Computed values

A cobalt-on-carbon substitution in β-carborundum (relaxed off-site Co, interstitial–vacancy-like configuration, defect charge +1) was studied in hybrid DFT (HSE06) (remark: from a small supercell, whose images affect the defect strongly), where its distance from Co to Si (the 3 nearest Si among the neighbors of Co and of its starting site) equals 2.08 Å, its distance from Co to C (the 3 nearest C among the neighbors of Co and of its starting site) equals 2.15 Å and its distance from Co to Si (the 4th nearest Si among the neighbors of Co and of its starting site) equals 3.22 Å.